Relaxed structures from a DFT study of Mo on In's site next to a vacancy of In in In2O3 (Ia-3)

They can include metastable forms and reference structures, such as a clean host or a free molecule. Learned potentials proposed many of the starting structures, and made any amorphous part.

A periodic cell (In62MoO96, charge +1, net moment 1 μB), relaxed in HSE06:
159
Lattice="0 -10.157 -10.157 0 -10.157 10.157 -10.157 0 10.157" pbc="T T T"
In -2.218 -10.028 -7.555
In -0.014 -7.614 -7.269
O -0.981 -11.562 -6.434
O -1.425 -8.812 -5.917
In -2.521 -12.354 -5.093
O -1.414 -13.896 -4.107
O -3.745 -8.808 -4.088
O -4.098 -11.582 -3.743
O -0.956 -6.477 -3.716
O -1.343 -11.136 -3.649
In -2.184 -15.24 -2.539
In -2.881 -10.157 -2.545
In -2.181 -5.077 -2.54
In -0.077 -17.816 -2.228
In -5.021 -12.73 -2.218
O -6.397 -10.935 -1.64
O -3.719 -14.266 -1.42
O -1.355 -9.169 -1.422
O -0.952 -13.811 -1.336
O -4.104 -8.728 -1.334
O -0.955 -3.611 -1.316
O -1.423 -16.534 -0.973
O -3.69 -11.5 -0.979
O -1.414 -6.396 -0.958
In -0.006 -15.27 0.005
In -5.067 -15.237 0.006
In -2.531 -13.049 0.003
In 0 -10.156 -0.007
In -5.032 -10.125 0.026
In -2.521 -7.944 0.012
In -5.081 -5.077 0.004
In -0.004 -5.076 0.02
In -2.588 -2.917 -0.04
In -7.639 -12.381 0.109
O -6.521 -8.818 0.945
O -3.667 -16.591 0.957
O -1.434 -11.5 0.966
O -3.644 -6.408 0.973
O -1.585 -1.394 1.118
O -4.1 -13.82 1.342
O -5.984 -11.558 1.271
O -0.972 -8.747 1.345
O -4.118 -3.664 1.333
O -1.336 -14.272 1.428
O -3.726 -9.158 1.437
O -6.404 -6.049 1.431
O -1.346 -4.02 1.437
O -1.161 -18.745 1.492
O -8.711 -11.293 1.543
In -0.003 -12.703 2.186
In -5.074 -7.609 2.209
In -2.881 -15.267 2.525
In -7.301 -10.164 2.543
In -2.189 -10.162 2.54
In -2.878 -5.06 2.542
In -5.064 -12.699 2.871
In -0.013 -7.617 2.878
In -5.072 -2.536 2.87
O -3.72 -11.133 3.648
O -1.344 -6.043 3.638
O -4.115 -16.68 3.737
O -1.35 -16.187 3.688
O -6.414 -14.284 3.656
O -0.952 -11.577 3.745
O -8.823 -9.17 3.675
O -6.059 -8.744 3.714
O -4.106 -6.491 3.735
O -6.413 -4.111 3.655
O -3.733 -0.965 3.662
O -9.169 -13.843 3.766
O -3.652 -13.905 4.101
O -6.471 -11.522 4.093
O -1.422 -8.807 4.114
O -8.741 -6.401 4.107
O -3.66 -3.727 4.103
In -2.543 -17.417 5.098
In -5.073 -15.255 5.063
In 0 -15.219 5.072
In -7.6 -13.055 5.082
In -2.538 -12.364 5.071
In -10.143 -10.16 5.096
In -5.075 -10.156 5.069
In -0.022 -10.136 5.075
In -7.622 -7.956 5.078
In -2.554 -7.269 5.076
In -5.077 -5.086 5.077
In -0.002 -5.083 5.081
In -7.588 -2.883 5.069
In -5.073 -0.03 5.056
O -8.726 -11.522 6.047
O -3.673 -8.81 6.029
O -6.484 -16.683 6.074
O -1.417 -13.891 6.063
O -6.513 -6.41 6.054
O -6.045 -13.866 6.419
O -4.084 -11.58 6.416
O -9.176 -8.738 6.436
O -0.963 -6.513 6.386
O -6.043 -3.656 6.422
O -6.56 -19.552 6.537
O -3.727 -16.204 6.503
O -8.807 -14.299 6.53
O -1.287 -11.154 6.499
O -6.424 -9.187 6.486
O -3.735 -6.044 6.502
O -8.807 -4.015 6.484
In -5.047 -17.751 7.302
In -10.149 -12.702 7.279
In -0.018 -12.698 7.292
In -5.087 -7.615 7.28
In -7.284 -15.28 7.622
In -7.955 -10.155 7.616
In -2.873 -10.134 7.617
In -7.276 -5.042 7.625
In -5.084 -12.701 7.94
In -10.144 -7.61 7.963
O -1.416 -9.059 8.613
O -8.791 -1.515 8.565
O -8.81 -16.379 8.735
O -3.741 -14.284 8.715
O -6.426 -11.152 8.724
O -8.816 -6.016 8.726
O -8.327 -19.185 8.838
O -6.039 -16.659 8.823
O -9.185 -11.567 8.81
O -4.168 -8.747 8.817
O -6.063 -6.449 8.808
O -6.513 -13.916 9.172
O -3.653 -11.511 9.172
O -8.741 -8.801 9.185
O -6.468 -3.629 9.186
In -7.626 -12.368 10.147
In -2.502 -8.001 10.148
In -7.584 -17.426 10.182
In -5.097 -10.163 10.15
In -7.621 -7.264 10.154
O -8.738 -13.919 11.118
O -6.543 -8.818 11.142
O -8.732 -3.812 11.134
O -9.151 -16.682 11.487
O -6.069 -11.595 11.495
O -9.198 -6.518 11.503
O -8.827 -11.142 11.572
O -3.814 -9.217 11.583
O -6.424 -6.055 11.574
In -5.083 -7.635 12.339
In -10.086 -2.521 12.401
In -7.957 -15.235 12.698
In -7.29 -10.165 12.683
In -7.956 -5.11 12.71
O -8.83 -9.199 13.823
O -9.17 -13.78 13.903
O -6.067 -8.753 13.928
O -6.512 -11.511 14.258
O -8.741 -6.443 14.278
In -7.641 -7.988 15.217
O -8.587 -11.299 16.287
O -9.12 -8.828 16.648
Mo -7.893 -10.239 17.81

A periodic cell (In62MoO96, charge +3, net moment 1 μB), relaxed in HSE06:
159
Lattice="0 -10.157 -10.157 0 -10.157 10.157 -10.157 0 10.157" pbc="T T T"
In -2.187 -10.166 -7.645
In -0.014 -7.612 -7.287
O -0.963 -11.578 -6.423
O -1.445 -8.824 -6.072
In -2.485 -12.389 -5.106
O -1.399 -13.931 -4.084
O -3.751 -8.814 -4.08
O -4.028 -11.609 -3.773
O -1.322 -11.139 -3.657
O -0.978 -6.509 -3.743
O -6.195 -9.686 -3.041
In -2.158 -5.04 -2.551
In -2.167 -15.246 -2.509
In -2.854 -10.155 -2.541
In -4.983 -12.782 -2.304
O -6.201 -10.565 -2.085
O -3.711 -14.286 -1.413
O -1.335 -9.186 -1.413
O -0.967 -13.829 -1.336
O -4.05 -8.695 -1.3
O -0.952 -3.647 -1.348
O -1.336 -16.652 -0.988
O -3.774 -11.497 -1.009
O -1.403 -6.416 -0.98
In -5.1 -15.201 0.009
In -0.037 -15.229 0.029
In -2.562 -13.023 0.001
In -7.708 -12.413 0.043
In -10.065 -10.213 0.039
In -5.018 -10.087 0.044
In -2.491 -7.928 0.031
In -0.003 -5.089 -0.006
In -2.522 -2.883 -0.023
O -1.447 -11.49 0.93
O -6.52 -8.823 0.931
O -1.41 -1.335 0.947
O -3.667 -16.536 0.985
O -3.661 -6.408 0.975
O -6.081 -11.554 1.184
O -0.993 -18.915 1.256
O -4.133 -13.788 1.33
O -4.093 -3.645 1.331
O -1.376 -14.258 1.412
O -0.974 -8.75 1.376
O -6.426 -6.043 1.433
O -1.341 -4.121 1.434
O -8.818 -11.158 1.503
O -3.728 -9.153 1.455
In -0.018 -12.705 2.181
In -5.083 -7.597 2.205
In -0.024 -2.567 2.219
In -2.208 -10.174 2.543
In -7.289 -10.141 2.532
In -2.875 -5.079 2.545
In -2.89 -15.222 2.554
In -5.097 -12.69 2.85
In -0.021 -7.619 2.897
In -5.077 -2.563 2.87
O -1.355 -16.218 3.645
O -3.769 -11.134 3.636
O -8.836 -9.167 3.639
O -3.706 -1.006 3.612
O -4.124 -16.675 3.747
O -6.424 -14.285 3.66
O -1.035 -11.604 3.697
O -6.074 -8.736 3.711
O -4.102 -6.508 3.734
O -1.352 -6.067 3.746
O -6.424 -4.098 3.653
O -9.188 -13.815 3.752
O -6.514 -11.518 4.033
O -3.674 -13.9 4.092
O -8.744 -6.423 4.099
O -3.639 -3.752 4.104
O -1.384 -8.832 4.162
In -5.114 -10.166 5.048
In -4.993 -0.079 5.026
In -2.536 -17.44 5.076
In -10.147 -15.21 5.09
In -5.064 -15.246 5.069
In -0.003 -15.223 5.079
In -7.611 -13.044 5.067
In -2.558 -12.38 5.081
In -0.019 -10.262 5.05
In -10.143 -10.157 5.073
In -7.626 -7.949 5.078
In -2.566 -7.311 5.066
In -5.07 -5.09 5.057
In -7.645 -2.872 5.07
O -1.402 -13.874 6.05
O -8.713 -11.512 6.048
O -3.697 -8.823 6.024
O -6.461 -6.433 6.047
O -6.461 -16.756 6.111
O -6.05 -13.882 6.412
O -4.162 -11.604 6.39
O -9.179 -8.743 6.42
O -6.026 -3.685 6.389
O -3.719 -16.187 6.505
O -8.798 -14.283 6.517
O -1.388 -11.108 6.522
O -6.414 -9.184 6.499
O -3.648 -6.075 6.491
O -8.794 -4.126 6.499
O -0.818 -6.556 6.604
In -10.133 -12.691 7.289
In -5.065 -7.611 7.276
In -4.972 -17.686 7.383
In -2.948 -10.176 7.547
In -7.272 -15.25 7.601
In -7.948 -10.154 7.62
In -7.272 -5.079 7.596
Mo -10.06 -17.829 7.919
In -5.087 -12.71 7.958
In -10.142 -7.613 7.954
O -1.151 -8.916 8.302
O -8.957 -16.344 8.55
O -3.742 -14.263 8.73
O -6.396 -11.118 8.749
O -6.124 -16.636 8.843
O -9.171 -11.572 8.82
O -3.988 -8.726 8.815
O -6.024 -6.463 8.816
O -8.786 -6.047 8.752
O -9.161 -1.466 8.939
O -6.466 -3.576 9.124
O -6.527 -13.903 9.169
O -3.629 -11.474 9.164
O -8.722 -8.812 9.193
O -9.082 -18.673 9.353
In -7.617 -17.414 10.215
In -5.081 -15.203 10.176
In -7.619 -12.345 10.159
In -10.147 -10.153 10.158
In -5.06 -10.164 10.178
In -2.561 -7.89 10.206
In -7.62 -7.278 10.171
O -8.752 -13.899 11.087
O -6.494 -8.81 11.197
O -8.748 -3.782 11.159
O -9.193 -16.624 11.485
O -6.057 -11.579 11.506
O -9.196 -6.52 11.521
O -8.829 -11.123 11.61
O -3.747 -9.158 11.593
O -6.425 -6.042 11.573
In -5.092 -7.612 12.378
In -7.972 -15.218 12.708
In -7.282 -10.186 12.73
In -7.968 -5.08 12.695
O -9.203 -13.832 13.856
O -8.809 -9.171 13.904
O -6.056 -8.757 14.027
O -6.467 -11.499 14.277
O -8.754 -6.385 14.265
In -7.644 -7.883 15.15
O -8.872 -11.577 16.059
O -9.141 -8.379 16.732
In -10.076 -12.629 17.459

A periodic cell (In62MoO96, charge +2), relaxed in HSE06:
159
Lattice="0 -10.157 -10.157 0 -10.157 10.157 -10.157 0 10.157" pbc="T T T"
In -2.204 -10.163 -7.625
In -0.006 -7.614 -7.293
O -0.956 -11.579 -6.424
O -1.411 -8.819 -6.087
In -2.476 -12.382 -5.103
In -5.033 -10.239 -5.018
O -1.387 -13.93 -4.089
O -3.645 -8.827 -4.102
O -3.968 -11.631 -3.765
O -1.278 -11.137 -3.658
O -0.966 -6.506 -3.74
O -6.12 -9.638 -3.112
In -2.178 -5.065 -2.55
In -2.189 -15.219 -2.511
In -2.818 -10.155 -2.54
In -5.041 -12.654 -2.279
O -6.12 -10.612 -2.017
O -3.731 -14.253 -1.424
O -1.29 -9.188 -1.411
O -0.972 -3.662 -1.352
O -0.956 -13.83 -1.339
O -3.988 -8.666 -1.311
O -1.35 -16.641 -0.988
O -3.675 -11.485 -0.989
O -1.391 -6.418 -0.975
In -5.06 -10.079 -0.078
In -5.094 -15.182 -0.004
In -0.037 -15.228 0.027
In -2.552 -13.015 -0.007
In -7.718 -12.38 0.011
In -10.093 -10.208 0.04
In -2.482 -7.935 0.029
In -2.526 -2.887 -0.018
O -1.412 -11.496 0.943
O -6.521 -8.816 0.922
O -3.672 -16.532 0.983
O -3.651 -6.408 0.976
O -1.431 -1.334 0.962
O -6.083 -11.547 1.162
O -1.004 -18.91 1.256
O -4.126 -13.786 1.332
O -4.098 -3.646 1.333
O -1.374 -14.259 1.41
O -3.743 -9.174 1.419
O -0.966 -8.75 1.381
O -6.421 -6.047 1.43
O -1.339 -4.12 1.436
O -8.826 -11.144 1.493
In -0.012 -12.703 2.186
In -5.069 -7.614 2.188
In -0.019 -2.563 2.214
In -2.222 -10.177 2.523
In -7.274 -10.141 2.508
In -2.878 -5.079 2.545
In -2.891 -15.221 2.553
In -5.103 -12.687 2.833
In -0.014 -7.622 2.905
In -5.063 -2.547 2.887
O -1.351 -16.215 3.645
O -3.773 -11.135 3.634
O -8.815 -9.168 3.633
O -3.721 -0.986 3.646
O -4.115 -16.675 3.744
O -6.42 -14.291 3.662
O -1.048 -11.607 3.696
O -6.063 -8.737 3.706
O -4.106 -6.507 3.733
O -1.349 -6.067 3.745
O -6.417 -4.095 3.656
O -9.185 -13.821 3.752
O -6.513 -11.52 4.02
O -3.68 -13.901 4.091
O -8.739 -6.423 4.094
O -3.629 -3.751 4.103
O -1.397 -8.833 4.156
In -5.114 -10.167 5.042
In -2.524 -17.446 5.081
In -5.058 -15.262 5.079
In -10.14 -15.221 5.095
In -0.002 -15.223 5.079
In -7.601 -13.051 5.064
In -2.567 -12.383 5.078
In -0.037 -10.264 5.05
In -10.125 -10.157 5.066
In -7.616 -7.945 5.07
In -2.569 -7.305 5.064
In -5.067 -5.072 5.067
In -7.644 -2.87 5.08
O -1.417 -13.882 6.05
O -8.688 -11.513 6.047
O -3.699 -8.819 6.024
O -6.462 -6.424 6.047
O -6.47 -16.752 6.102
O -6.043 -13.884 6.413
O -4.172 -11.602 6.39
O -9.165 -8.739 6.417
O -6.024 -3.659 6.4
O -3.737 -16.218 6.514
O -8.787 -14.287 6.517
O -1.407 -11.109 6.52
O -6.409 -9.182 6.496
O -3.655 -6.07 6.489
O -8.798 -4.132 6.502
O -0.843 -6.547 6.608
In -5.019 -17.803 7.349
In -10.119 -12.693 7.287
In -5.067 -7.605 7.273
In -2.959 -10.173 7.549
In -7.258 -15.267 7.595
In -7.94 -10.153 7.62
In -7.26 -5.059 7.601
Mo -10.086 -17.824 7.928
In -5.088 -12.714 7.96
In -10.128 -7.611 7.957
O -1.182 -8.912 8.322
O -8.969 -16.346 8.539
O -3.748 -14.264 8.731
O -6.126 -16.657 8.833
O -9.155 -11.575 8.822
O -6.39 -11.119 8.752
O -4.003 -8.725 8.817
O -6.019 -6.456 8.814
O -8.776 -6.042 8.755
O -9.232 -1.482 8.95
O -6.479 -3.571 9.129
O -6.527 -13.91 9.169
O -3.63 -11.474 9.164
O -8.696 -8.811 9.195
O -9.106 -18.666 9.355
In -10.154 -5.082 10.15
In -7.617 -17.419 10.203
In -5.079 -15.22 10.168
In -7.609 -12.347 10.167
In -10.128 -10.152 10.165
In -5.061 -10.162 10.184
In -2.57 -7.887 10.206
In -7.609 -7.269 10.173
O -8.747 -13.9 11.09
O -6.493 -8.807 11.206
O -8.744 -3.768 11.155
O -9.189 -16.622 11.479
O -6.047 -11.577 11.511
O -9.192 -6.517 11.526
O -8.809 -11.122 11.618
O -3.75 -9.154 11.595
O -6.421 -6.034 11.57
In -5.097 -7.613 12.392
In -7.961 -15.218 12.706
In -7.967 -5.082 12.697
In -7.266 -10.186 12.752
O -9.199 -13.836 13.856
O -8.815 -9.183 13.914
O -6.056 -8.761 14.043
O -6.468 -11.505 14.29
O -8.748 -6.405 14.278
In -7.648 -7.924 15.191
O -8.907 -11.597 16.047
O -9.199 -8.388 16.73
In -10.1 -12.639 17.454

A periodic cell (In62MoO96, charge +1, net moment 1 μB), relaxed in HSE06:
159
Lattice="0 -10.157 -10.157 0 -10.157 10.157 -10.157 0 10.157" pbc="T T T"
In -2.2 -10.151 -7.618
In -0.011 -7.614 -7.29
O -0.955 -11.571 -6.422
O -1.414 -8.815 -6.054
In -2.48 -12.374 -5.107
In -5.04 -10.232 -5.018
O -1.39 -13.904 -4.101
O -3.654 -8.821 -4.099
O -3.975 -11.626 -3.765
O -1.283 -11.127 -3.653
O -0.968 -6.502 -3.735
O -6.127 -9.636 -3.109
In -2.18 -5.06 -2.551
In -2.177 -15.242 -2.542
In -2.823 -10.154 -2.539
In -5.037 -12.662 -2.279
O -6.119 -10.612 -2.016
O -3.719 -14.262 -1.432
O -0.959 -13.833 -1.351
O -1.291 -9.185 -1.414
O -0.979 -3.662 -1.358
O -3.986 -8.672 -1.313
O -1.311 -16.663 -1.028
O -3.677 -11.489 -0.988
O -1.396 -6.417 -0.973
In -5.063 -10.077 -0.076
In -5.08 -15.194 -0.014
In -0.012 -15.226 0.003
In -2.545 -13.026 -0.019
In -7.726 -12.372 0.006
In -2.483 -7.936 0.029
In -0.001 -5.074 -0.008
In -2.531 -2.883 -0.019
In -0.005 -0.055 -0.024
O -1.415 -11.499 0.937
O -6.509 -8.806 0.927
O -3.647 -16.552 0.957
O -3.649 -6.409 0.976
O -1.447 -1.34 0.973
O -6.086 -11.546 1.161
O -1.008 -18.903 1.317
O -4.124 -13.792 1.328
O -4.102 -3.646 1.334
O -1.367 -14.268 1.396
O -3.739 -9.175 1.418
O -0.962 -8.751 1.369
O -6.418 -6.042 1.432
O -1.341 -4.112 1.428
O -8.843 -11.132 1.468
In -0.015 -12.704 2.182
In -5.064 -7.612 2.197
In -0.017 -2.552 2.211
In -2.888 -15.229 2.538
In -2.22 -10.175 2.524
In -7.287 -10.141 2.498
In -2.877 -5.08 2.545
In -5.104 -12.687 2.83
In -0.02 -7.618 2.897
In -5.064 -2.544 2.886
O -3.776 -11.135 3.63
O -8.815 -9.171 3.642
O -3.723 -0.978 3.649
O -4.118 -16.674 3.734
O -1.358 -16.21 3.652
O -6.422 -14.291 3.66
O -1.049 -11.608 3.691
O -6.064 -8.741 3.705
O -4.098 -6.508 3.741
O -1.343 -6.063 3.695
O -6.423 -4.093 3.654
O -9.195 -13.826 3.752
O -6.516 -11.52 4.019
O -3.68 -13.902 4.085
O -1.406 -8.835 4.135
O -8.747 -6.424 4.1
O -3.637 -3.745 4.099
In -5.102 -10.16 5.048
In -2.528 -17.44 5.084
In -5.064 -15.261 5.074
In -10.156 -15.248 5.109
In -0.006 -15.222 5.078
In -7.61 -13.055 5.061
In -2.572 -12.375 5.079
In -10.129 -10.153 5.073
In -0.046 -10.246 5.052
In -7.62 -7.95 5.068
In -2.53 -7.283 5.104
In -5.074 -5.077 5.066
In -7.647 -2.866 5.075
O -1.422 -13.881 6.045
O -8.692 -11.511 6.046
O -3.685 -8.811 6.034
O -6.488 -6.422 6.045
O -6.48 -16.755 6.106
O -6.045 -13.884 6.412
O -4.16 -11.588 6.397
O -9.168 -8.736 6.423
O -6.034 -3.652 6.397
O -3.738 -16.213 6.505
O -8.788 -14.287 6.511
O -1.405 -11.11 6.504
O -6.415 -9.184 6.488
O -0.948 -6.53 6.509
O -3.718 -6.048 6.499
O -8.804 -4.128 6.497
In -5.02 -17.799 7.349
In -10.124 -12.696 7.279
In -5.079 -7.602 7.268
In -7.265 -15.266 7.609
In -7.943 -10.153 7.617
In -2.915 -10.138 7.583
In -7.265 -5.051 7.6
Mo -10.06 -17.85 8
In -5.083 -12.704 7.955
In -10.13 -7.607 7.959
O -8.913 -16.306 8.618
O -1.244 -9.056 8.578
O -3.747 -14.261 8.728
O -6.402 -11.12 8.749
O -6.085 -16.649 8.833
O -9.162 -11.575 8.819
O -4.073 -8.719 8.821
O -6.038 -6.446 8.812
O -8.785 -6.035 8.752
O -9.233 -1.515 8.936
O -6.474 -3.568 9.131
O -6.52 -13.902 9.171
O -3.639 -11.475 9.165
O -8.696 -8.808 9.194
O -9.066 -18.703 9.377
In -7.614 -17.405 10.196
In -5.075 -15.218 10.167
In -7.609 -12.344 10.165
In -10.129 -10.153 10.162
In -5.069 -10.157 10.176
In -2.539 -7.935 10.167
In -7.609 -7.263 10.172
O -8.743 -13.888 11.094
O -6.503 -8.803 11.21
O -8.74 -3.768 11.155
O -9.191 -16.612 11.497
O -6.05 -11.573 11.512
O -9.19 -6.516 11.517
O -8.811 -11.117 11.616
O -3.754 -9.165 11.589
O -6.411 -6.032 11.57
In -5.086 -7.618 12.378
In -7.966 -15.221 12.706
In -7.97 -5.082 12.697
In -7.269 -10.179 12.753
O -9.204 -13.837 13.854
O -8.818 -9.182 13.91
O -6.064 -8.755 14.049
O -6.468 -11.502 14.286
O -8.744 -6.407 14.267
In -7.671 -7.926 15.206
O -8.907 -11.589 16.032
O -9.278 -8.368 16.709
In -10.102 -12.636 17.442

A periodic cell (In62MoO96, charge +2, net moment 2 μB), relaxed in HSE06:
159
Lattice="0 -10.157 -10.157 0 -10.157 10.157 -10.157 0 10.157" pbc="T T T"
In -2.208 -10.145 -7.615
In -0.001 -7.609 -7.253
O -0.967 -11.561 -6.383
O -1.433 -8.816 -6.018
In -2.533 -12.359 -5.074
O -1.416 -13.891 -4.099
O -3.728 -8.804 -4.099
O -4.103 -11.575 -3.739
O -0.964 -6.485 -3.733
O -1.346 -11.125 -3.643
In -2.19 -15.232 -2.54
In -2.885 -10.155 -2.537
In -2.188 -5.069 -2.537
In -0.062 -17.799 -2.234
In -5.029 -12.726 -2.218
O -6.403 -10.932 -1.637
O -3.724 -14.263 -1.417
O -1.353 -9.173 -1.417
O -0.957 -13.807 -1.335
O -4.109 -8.73 -1.341
O -0.953 -3.619 -1.315
O -1.426 -16.531 -0.973
O -3.7 -11.499 -0.974
O -1.421 -6.406 -0.974
In -0.012 -15.259 0.003
In -5.075 -15.225 0.007
In -2.534 -13.041 0.004
In 0.001 -10.156 -0.005
In -5.044 -10.125 0.022
In -2.527 -7.947 0.01
In -0.007 -5.091 0.003
In -2.559 -2.881 -0.001
In -7.657 -12.378 0.09
O -6.528 -8.82 0.948
O -3.669 -16.586 0.961
O -1.431 -11.498 0.97
O -3.661 -6.42 0.97
O -1.538 -1.435 1.134
O -4.108 -13.811 1.344
O -6.02 -11.561 1.271
O -0.974 -8.743 1.345
O -4.118 -3.671 1.343
O -1.126 -18.789 1.437
O -1.34 -14.268 1.43
O -3.735 -9.167 1.433
O -6.421 -6.051 1.427
O -1.348 -4.102 1.427
O -8.728 -11.283 1.548
In -0.005 -12.7 2.19
In -5.08 -7.612 2.206
In -0.002 -2.523 2.221
In -2.884 -15.25 2.53
In -2.193 -10.159 2.54
In -2.895 -5.077 2.545
In -7.296 -10.157 2.551
In -5.073 -12.697 2.876
In -0.015 -7.611 2.873
In -5.072 -2.545 2.873
O -1.35 -6.046 3.644
O -4.114 -16.667 3.736
O -1.345 -16.198 3.673
O -6.426 -14.276 3.658
O -9.194 -13.826 3.744
O -0.954 -11.574 3.749
O -3.726 -11.131 3.653
O -8.827 -9.168 3.673
O -6.064 -8.742 3.719
O -4.115 -6.499 3.738
O -6.416 -4.112 3.657
O -3.735 -0.974 3.659
O -3.657 -13.899 4.103
O -6.476 -11.514 4.095
O -1.425 -8.806 4.113
O -8.74 -6.401 4.106
O -3.661 -3.732 4.111
In -2.547 -17.418 5.085
In -5.078 -15.247 5.067
In -0.005 -15.213 5.075
In -7.613 -13.051 5.076
In -2.537 -12.362 5.069
In -10.147 -10.159 5.1
In -5.075 -10.155 5.074
In -0.02 -10.128 5.069
In -7.62 -7.955 5.083
In -2.555 -7.27 5.078
In -5.078 -5.084 5.08
In -0.01 -5.075 5.075
In -7.59 -2.879 5.07
In -5.069 -0.026 5.053
O -3.67 -8.813 6.041
O -6.485 -16.678 6.072
O -1.42 -13.887 6.063
O -8.727 -11.517 6.051
O -6.519 -6.408 6.055
O -6.048 -13.856 6.42
O -4.08 -11.577 6.426
O -9.188 -8.742 6.428
O -0.966 -6.506 6.389
O -6.046 -3.655 6.424
O -6.554 -19.544 6.538
O -3.729 -16.196 6.501
O -8.809 -14.296 6.518
O -1.284 -11.145 6.504
O -6.427 -9.184 6.489
O -3.738 -6.047 6.504
O -8.811 -4.009 6.483
In -5.043 -17.745 7.297
In -10.151 -12.699 7.281
In -0.021 -12.696 7.303
In -5.093 -7.609 7.276
In -7.284 -15.272 7.619
In -7.954 -10.16 7.62
In -2.863 -10.142 7.613
In -7.281 -5.04 7.623
In -5.08 -12.705 7.947
In -10.153 -7.613 7.959
O -1.412 -9.044 8.625
O -8.793 -1.506 8.561
O -8.81 -16.363 8.743
O -3.728 -14.257 8.736
O -6.418 -11.15 8.728
O -8.816 -6.024 8.718
O -8.332 -19.173 8.828
O -6.037 -16.65 8.819
O -9.181 -11.569 8.814
O -4.164 -8.747 8.815
O -6.059 -6.448 8.809
O -6.514 -13.913 9.175
O -3.643 -11.495 9.179
O -8.732 -8.802 9.183
O -6.478 -3.629 9.187
In -7.625 -12.369 10.15
In -2.54 -7.969 10.113
In -7.58 -17.426 10.172
In -5.077 -15.227 10.162
In -5.094 -10.168 10.151
In -7.616 -7.264 10.152
O -8.74 -13.928 11.122
O -6.511 -8.813 11.142
O -8.754 -3.791 11.129
O -9.179 -16.71 11.485
O -6.057 -11.586 11.496
O -9.19 -6.514 11.495
O -8.819 -11.145 11.573
O -3.767 -9.197 11.572
O -6.427 -6.046 11.575
In -5.084 -7.62 12.349
In -7.957 -15.231 12.7
In -7.286 -10.165 12.686
In -7.968 -5.095 12.704
O -8.826 -9.189 13.816
O -9.173 -13.783 13.903
O -6.061 -8.749 13.926
O -6.51 -11.51 14.258
O -8.745 -6.43 14.27
In -7.642 -7.976 15.209
O -8.583 -11.284 16.287
O -9.121 -8.816 16.64
Mo -7.891 -10.229 17.799
